the gas-phase dissociative electron attachment e⁻ + ScCl3(PH3) → ScCl3⁻ + PH3 / r2SCAN-D4//ωB97X-D3(BJ) (remark: not checked against measurements) / thermochemical threshold at 0 K -0.93 eV
iPrOH adsorbed on fluorinated β-Ga2O3(010), with 2.9 terminal F and 8.7 bridging F per nm², 0.73 intact molecules per nm² / r2SCAN+rVV10 (remark: not checked against measurements; the surface is metastable, as it has a lower form; a bond of the surface opens) / electronic adsorption energy ΔE_ads, exothermic negative -2.03 eV
methylated amorphous SiO2 (a model of SiOCH), with 2.8 Si-CH3 and 1.4 OH per nm², tricarbonyl(trimethylenemethane)ruthenium adsorbed on a full inhibitor layer of HCOOH (bound by HCOOH + OH* → CHO2* + H2O; 1.4 per nm²), less one molecule per cell,, 1.45 nm² cell / r2SCAN+rVV10 (remark: not checked against measurements; one patch of a glass that a learned potential made; the slab may have a lower form) / molecular adsorption energy (negative if bound) -0.54 eV
the gas-phase reaction Zr(OtBu)4 + HF → ZrF(OtBu)3 + tBuOH / ωB97M-V//PBE0-D3(BJ) (remark: not checked against measurements) / ΔH_298K for the reaction -44.3 kJ/mol / Gibbs free energy change of the reaction at 298 K and 1 bar -47 kJ/mol / Gibbs free energy change of the reaction at 500 K and 1 bar -52 kJ/mol / Gibbs free energy change of the reaction at 700 K and 1 bar -56 kJ/mol
the gas-phase dissociative electron attachment e⁻ + GeF(NH2) → Ge(NH2) + F⁻ / r2SCAN-D4//ωB97X-D3(BJ) (remark: not checked against measurements) / thermochemical threshold at 0 K 2.20 eV
Nd-doped tetragonal (P42/nmc) Hf0.5Zr0.5O2 with Nd on 12.5% of cation sites and compensating vacancies on 3.12% of O sites, no applied stress, one SQS realization with cell contents Hf14Zr14Nd4O62 / hybrid DFT (HSE06) (remark: not checked against measurements) / shortest cell edge in the pseudocubic setting 5.135 angstrom / second-longest pseudocubic lattice parameter 5.139 angstrom / maximum pseudocubic lattice parameter 5.179 angstrom
gaseous COF2, name: carbonyl fluoride / binary-encounter-Bethe (BEB) theory on Hartree-Fock orbitals with an ωB97M-V threshold (remark: not checked against measurements) / Maxwellian-averaged ionization rate coefficient at an electron temperature of 2 eV 1e-17 m³/s / Maxwellian-averaged ionization rate coefficient at an electron temperature of 3 eV 1.6e-16 m³/s / Maxwellian-averaged ionization rate coefficient at an electron temperature of 5 eV 1.9e-15 m³/s / Maxwellian-averaged ionization rate coefficient at an electron temperature of 10 eV 1.6e-14 m³/s
aqueous conversion of [B(HO2)(OH)3]⁻ (tetrahedral, singlet, ligand bound by 1 O, protonated at O) to [B(O2)(OH)2]⁻ (tetrahedral, singlet, ligand bound by 2 O), balanced by liquid water; ligand, in any protonation state: peroxide / LC-ωPBE-D3(BJ)/SMD//B3LYP-D4 with no outer waters (remark: not checked against measurements) / standard free energy change ΔG° at 25 °C 15.2 kJ/mol
wurtzite AlN alloyed with Mg and Hf at 16.7% and 16.7% of the cation sites, respectively, (0001) film, equibiaxial strain +3%, one SQS realization, cell contents Al32Mg8Hf8N48 / DFT (r2SCAN) (remark: the same calculation in r2SCAN+rVV10 missed its lab check) / high-frequency relative permittivity ε∞ perpendicular to c 4.80 / out-of-plane optical dielectric constant (parallel to c) 5.08
free-standing (011)-oriented film of polar orthorhombic HfO2 (Pmn21, 5 cation layers thick), indexed on a 3.4 × 5.1 × 3.8 Å cell, in-plane lattice relaxed, with areas as cut, bare, faces named by its polarization as cut / PBEsol on r2SCAN+rVV10 geometries (remark: not checked against measurements; the film left that phase as it relaxed, and what it became depends on the search) / surface excess energy per unit area relative to the parent crystal, averaged over both sides 0.724 J m⁻² / total energy relative to the bulk m-phase (P21/c) 311.4 meV per cation / vacuum level of the positively polarized surface relative to the negatively polarized surface 0.00 eV
gas-phase electron-impact dissociative ionization POI2 + e⁻ → O⁺ + PI2 + 2e⁻ / PBE0-D3(BJ)//ωB97X-D3(BJ) (remark: not checked against measurements) / thermochemical threshold at 0 K 18.63 eV
amorphous multicomponent oxide with In, Ga and Zn cations in a mole ratio of 5:1:3, In atom (bonded to 6 O; 3.58 Å from the defect) at an O vacancy (charge 0; the missing O was bonded to 2 In, 1 Ga and 1 Zn; nearest metals Ga at 1.7 Å, Zn at 1.7 Å, In at 2.5 Å, In at 3.0 Å and Ga at 3.5 Å) / DFT (r2SCAN) (remark: not checked against measurements; a learned potential made the glass; with the core hole its sign may differ) / In 1s binding energy shift without final-state effects, relative to the In average in the defect-free film 0.25 eV / ΔEB(In 1s, initial state) with respect to the same site in the defect-free cell 0.20 eV
6-layer MoS2 slab with the stacking sequence AbA BcB CaC AbA BcB CaC, stacking written from the bottom layer up, anion sites capitalized / HSE06 on r2SCAN+rVV10 geometries (remark: not checked against measurements) / mean on-site electrostatic potential of layer 2 with respect to that of layer 1 (layers labeled from the bottom) -43.1 mV / mean on-site electrostatic potential of layer 3 with respect to that of layer 2 (layers labeled from the bottom) -51.3 mV / mean on-site electrostatic potential of layer 4 with respect to that of layer 3 (layers labeled from the bottom) -51.8 mV / mean on-site electrostatic potential of layer 5 with respect to that of layer 4 (layers labeled from the bottom) -51.7 mV / mean on-site electrostatic potential of layer 6 with respect to that of layer 5 (layers labeled from the bottom) -56.7 mV
decomposition of adsorbed CH3C(N)NC to adsorbed CH3CN and adsorbed CN on Al/Co-terminated CoAl(110) / harmonic transition-state theory on rev-vdW-DF2 (remark: this method missed its lab check on barriers; the program warned about an electronic state) / lg(k_fwd/s⁻¹) at 200 °C 4.0 / lg(k_fwd/s⁻¹) at 300 °C 5.6 / lg(k_fwd/s⁻¹) at 400 °C 6.7
wurtzite GaN with Gd on 8.33% of the cation sites, (0001) film at +2% biaxial strain, one quasi-random Ga44Gd4N48 cell / r2SCAN+rVV10 / density 6.221 g/cm³ / effective polar phonon frequency perpendicular to c 504 cm⁻¹ / effective polar phonon frequency along c 474 cm⁻¹
single Mo atom adsorbed on Co(0001), without surface reaction / r2SCAN+rVV10 (remark: this method missed its lab check) / atomic binding energy to the surface, referenced to the atom in vacuum (positive if bound) 3.39 eV
Si–H cleavage reaction of SiF3-H with HF2⁻ in water, extra explicit waters: 3, etchant: 1 M, mechanism: associative, path: alternative to the lowest found / DLPNO-CCSD(T)/CBS//B3LYP-D4 plus ωB97M-V/SMD solvation (remark: this method missed its lab check; rough, as a constrained structure stands in for a saddle) / overall free-energy barrier ΔG‡ (25 °C, largest climb from the reactants or any earlier minimum) 32.9 kJ/mol
amorphous Al2O3 with 7.2 F per nm², P atom (bonded to 3 H, and to Al of the surface) of intact adsorbed PH3, coverage 0.90 per nm² / HSE06 ΔSCF on r2SCAN+rVV10 geometries (remark: not checked against measurements; one small patch, and a learned potential made the glass; the surface is metastable, as it has a lower form) / P 2p3/2 binding energy shift relative to P bonded to 3 H in gas-phase PH3 1.42 eV
AlNTi2 (P63/mmc, no. 194), vacancy-mediated Co diffusion, replacing aluminum, with an aluminum-site vacancy as its partner / DFT (r2SCAN) (remark: not checked against measurements) / vacancy–solute binding energy, positive for attraction 0.01 eV
the reaction cyclo[CH(SiI3)CHCHCHCH]* → cyclo[CH(SiI2)CHCHCHCH]* + I* on Si-terminated NiSi2(111) / optB88-vdW//rev-vdW-DF2 (remark: not checked against measurements) / surface reaction energy ΔE, each adsorbate in its own cell -1.00 eV
gold atom replacing sulfur in a free-standing 1T-SnS2 monolayer / r2SCAN+rVV10 + spin-orbit coupling (remark: such values missed their lab check) / donor level (+/0) above Ev 1.58 eV / donor level (+/0) below Ec 0.37 eV / CTL (+1/0) w.r.t. vacuum -5.53 eV
H-covered Ge(111), reaction SiH2(g) + H* → SiH3* (insertion in a surface bond) at a surface Ge atom, 1.25 nm² cell / ωB97M-V//r2SCAN+rVV10 (remark: not checked against measurements; a structure isn't fully relaxed) / ΔE_rxn from the separated reactants to the product -2.83 eV
anatase polymorph of TiO2 doped substitutionally with 1 Sr (for Ti) and interstitially with 2 H per 16 formula units, most stable of the configurations tested, unstressed, C2 space group / DFT (PBEsol) (remark: not checked against measurements) / frequency of the lowest optical mode at Γ in the 50-atom cell without LO-TO splitting 56 cm⁻¹ / highest optic-mode wavenumber at the Brillouin-zone centre (cell of 50 atoms, LO–TO splitting omitted) 3452 cm⁻¹
amorphous GaZnO_x (Ga/Zn = 1/1), O atom (bonded to 3 Ga; 3.85 Å from the defect) at interstitial H (charge -1; as H on metal; nearest metals Ga at 1.6 Å, Ga at 2.2 Å, Ga at 3.0 Å, Zn at 3.1 Å and Zn at 3.3 Å) / DFT (r2SCAN) (remark: not checked against measurements; a learned potential made the glass; usually not the lowest form at this charge; without the cell's charged background, about 0.2 eV higher per unit of positive charge; with the core hole its sign may differ) / O 1s binding energy shift without final-state effects, relative to the O average in the defect-free film -0.11 eV / ΔEB(O 1s, initial state) with respect to the same site in the defect-free cell -0.05 eV